With r²SCAN+rVV10, we obtain for MnGaAlSe4 [I-4] (at 600 K) an upper cut-off frequency enclosing 50% of the integrated spectral thermal conductivity κ(ω) for 100 nm grains of 46 cm⁻¹ and an upper cut-off frequency enclosing 90% of the integrated spectral thermal conductivity κ(ω) for 100 nm grains of 94 cm⁻¹.
With r2SCAN meta-GGA, we obtain for Nd3Si2S8I [C2/c] (at 300 K) an upper cut-off frequency enclosing 50% of the integrated spectral thermal conductivity κ(ω) for 100 nm grains of 39 cm⁻¹ and an upper cut-off frequency enclosing 90% of the integrated spectral thermal conductivity κ(ω) for 100 nm grains of 159 cm⁻¹.
With r2SCAN meta-GGA, we obtain for InAlTeO6 [P-31c] (at a temperature of 600 K) an upper cut-off frequency enclosing 50% of the integrated spectral thermal conductivity κ(ω) for 100 nm grains of 104 cm⁻¹ and an upper cut-off frequency enclosing 90% of the integrated spectral thermal conductivity κ(ω) for 100 nm grains of 288 cm⁻¹.
Calculations on K2Sn2Si2O7 [P-3m1] (at 600 K) with r2SCAN meta-GGA yield an upper cut-off frequency enclosing 50% of the integrated spectral thermal conductivity κ(ω) for 100 nm grains of 71 cm⁻¹ and an upper cut-off frequency enclosing 90% of the integrated spectral thermal conductivity κ(ω) for 100 nm grains of 443 cm⁻¹.
Calculations on SrCa2F6 [I4/mmm] (at a temperature of 300 K) with r2SCAN meta-GGA yield an upper cut-off frequency enclosing 50% of the integrated spectral thermal conductivity κ(ω) for 100 nm grains of 111 cm⁻¹ and an upper cut-off frequency enclosing 90% of the integrated spectral thermal conductivity κ(ω) for 100 nm grains of 258 cm⁻¹.
Calculations on MnRh2S4 [Fd-3m] (at a temperature of 600 K) with r2SCAN meta-GGA yield an upper cut-off frequency enclosing 50% of the integrated spectral thermal conductivity κ(ω) for 100 nm grains of 78 cm⁻¹ and an upper cut-off frequency enclosing 90% of the integrated spectral thermal conductivity κ(ω) for 100 nm grains of 153 cm⁻¹.
Calculations on BiMgO2F [P4mm] (at a temperature of 300 K) with r²SCAN+rVV10 yield an upper cut-off frequency enclosing 50% of the integrated spectral thermal conductivity κ(ω) for 100 nm grains of 68 cm⁻¹ and an upper cut-off frequency enclosing 90% of the integrated spectral thermal conductivity κ(ω) for 100 nm grains of 398 cm⁻¹.
With r2SCAN meta-GGA, we obtain for 2H-LiNbS2 (at a temperature of 300 K) an upper cut-off frequency enclosing 50% of the integrated spectral thermal conductivity κ(ω) for 100 nm grains of 142 cm⁻¹ and an upper cut-off frequency enclosing 90% of the integrated spectral thermal conductivity κ(ω) for 100 nm grains of 184 cm⁻¹.
With r2SCAN meta-GGA, we obtain for CdZnO2 [Pna2_1] (at a temperature of 300 K) an upper cut-off frequency enclosing 50% of the integrated spectral thermal conductivity κ(ω) for 100 nm grains of 69 cm⁻¹ and an upper cut-off frequency enclosing 90% of the integrated spectral thermal conductivity κ(ω) for 100 nm grains of 166 cm⁻¹.
Calculations on LiCrW2O8 [C2/c] (at 300 K) with r²SCAN+U yield an upper cut-off frequency enclosing 50% of the integrated spectral thermal conductivity κ(ω) for 100 nm grains of 74 cm⁻¹ and an upper cut-off frequency enclosing 90% of the integrated spectral thermal conductivity κ(ω) for 100 nm grains of 296 cm⁻¹.
With r²SCAN+U, we obtain for olivine MgCoSiO4 (at a temperature of 300 K) an upper cut-off frequency enclosing 50% of the integrated spectral thermal conductivity κ(ω) for 100 nm grains of 106 cm⁻¹ and an upper cut-off frequency enclosing 90% of the integrated spectral thermal conductivity κ(ω) for 100 nm grains of 265 cm⁻¹.
Calculations on cubic spinel zinc germanate (at a temperature of 300 K) with r2SCAN meta-GGA yield an upper cut-off frequency enclosing 50% of the integrated spectral thermal conductivity κ(ω) for 100 nm grains of 95 cm⁻¹ and an upper cut-off frequency enclosing 90% of the integrated spectral thermal conductivity κ(ω) for 100 nm grains of 216 cm⁻¹.
Calculations on Mg2MoO4(SeO3) [P21] (at 300 K) with r2SCAN meta-GGA yield an upper cut-off frequency enclosing 50% of the integrated spectral thermal conductivity κ(ω) for 100 nm grains of 52 cm⁻¹ and an upper cut-off frequency enclosing 90% of the integrated spectral thermal conductivity κ(ω) for 100 nm grains of 240 cm⁻¹.
Calculations on NiSi(BO3)2 [R-3] (at a temperature of 300 K) with r²SCAN+U yield an upper cut-off frequency enclosing 50% of the integrated spectral thermal conductivity κ(ω) for 100 nm grains of 161 cm⁻¹ and an upper cut-off frequency enclosing 90% of the integrated spectral thermal conductivity κ(ω) for 100 nm grains of 385 cm⁻¹.
With r²SCAN+rVV10, we obtain for AsP5 [Cm] (at a temperature of 300 K) an upper cut-off frequency enclosing 50% of the integrated spectral thermal conductivity κ(ω) for 100 nm grains of 96 cm⁻¹ and an upper cut-off frequency enclosing 90% of the integrated spectral thermal conductivity κ(ω) for 100 nm grains of 197 cm⁻¹.
With r2SCAN meta-GGA, we obtain for FeRuTe4 [P2/m] (at a temperature of 300 K) an upper cut-off frequency enclosing 50% of the integrated spectral thermal conductivity κ(ω) for 100 nm grains of 89 cm⁻¹ and an upper cut-off frequency enclosing 90% of the integrated spectral thermal conductivity κ(ω) for 100 nm grains of 155 cm⁻¹.
With r2SCAN meta-GGA, we obtain for BaSi6ON8 [Imm2] (at a temperature of 300 K) an upper cut-off frequency enclosing 50% of the integrated spectral thermal conductivity κ(ω) for 100 nm grains of 227 cm⁻¹ and an upper cut-off frequency enclosing 90% of the integrated spectral thermal conductivity κ(ω) for 100 nm grains of 459 cm⁻¹.
Calculations on SrV2O5 [Pmmn] (at 300 K) with r²SCAN+U yield an upper cut-off frequency enclosing 50% of the integrated spectral thermal conductivity κ(ω) for 100 nm grains of 90 cm⁻¹ and an upper cut-off frequency enclosing 90% of the integrated spectral thermal conductivity κ(ω) for 100 nm grains of 398 cm⁻¹.
With r2SCAN meta-GGA, we obtain for Ba2RhNbO6 [Fm-3m] (at a temperature of 300 K) an upper cut-off frequency enclosing 50% of the integrated spectral thermal conductivity κ(ω) for 100 nm grains of 128 cm⁻¹ and an upper cut-off frequency enclosing 90% of the integrated spectral thermal conductivity κ(ω) for 100 nm grains of 316 cm⁻¹.
With r2SCAN meta-GGA, we obtain for magnesium germanium phosphide [P-4m2] (at a temperature of 300 K) an upper cut-off frequency enclosing 50% of the integrated spectral thermal conductivity κ(ω) for 100 nm grains of 98 cm⁻¹ and an upper cut-off frequency enclosing 90% of the integrated spectral thermal conductivity κ(ω) for 100 nm grains of 182 cm⁻¹.
Calculations on Sm3Cu3Sb4 [I-43d] (at a temperature of 300 K) with r2SCAN meta-GGA yield an upper cut-off frequency enclosing 50% of the integrated spectral thermal conductivity κ(ω) for 100 nm grains of 50 cm⁻¹ and an upper cut-off frequency enclosing 90% of the integrated spectral thermal conductivity κ(ω) for 100 nm grains of 127 cm⁻¹.
With r2SCAN meta-GGA, we obtain for bridgmanite (magnesium metasilicate) [Pnma] (at a temperature of 600 K) an upper cut-off frequency enclosing 50% of the integrated spectral thermal conductivity κ(ω) for 100 nm grains of 162 cm⁻¹ and an upper cut-off frequency enclosing 90% of the integrated spectral thermal conductivity κ(ω) for 100 nm grains of 544 cm⁻¹.
With r²SCAN+U, we obtain for Zn2MnTa2O8 [C2/c] (at a temperature of 600 K) an upper cut-off frequency enclosing 50% of the integrated spectral thermal conductivity κ(ω) for 100 nm grains of 57 cm⁻¹ and an upper cut-off frequency enclosing 90% of the integrated spectral thermal conductivity κ(ω) for 100 nm grains of 249 cm⁻¹.
With r2SCAN meta-GGA, we obtain for Ba3Sn2 [P4_32_12] (at a temperature of 600 K) an upper cut-off frequency enclosing 50% of the integrated spectral thermal conductivity κ(ω) for 100 nm grains of 27 cm⁻¹ and an upper cut-off frequency enclosing 90% of the integrated spectral thermal conductivity κ(ω) for 100 nm grains of 66 cm⁻¹.